Simulation summary

amorphous InGaZnO4 (cooled at 3 K/ps), O atom (bonded to 2 In and 1 Ga; to 2 In and 2 Ga without the defect; 3.22 Å from the defect) at an O vacancy (charge 0; the missing O was bonded to 1 In, 1 Ga and 2 Zn; nearest metals Zn at 1.4 Å, Zn at 1.7 Å, In at 2.3 Å, Ga at 2.7 Å and Ga at 3.1 Å) / r²SCAN (remark: not checked against measurements; a learned potential made the glass; includes a lasting rearrangement of the glass; with the core hole its sign may differ) / initial-state O 1s binding-energy shift (relative to its element's mean in the defect-free film): -0.43 eV / initial-state O 1s binding-energy shift (relative to the same atom without the defect): -0.17 eV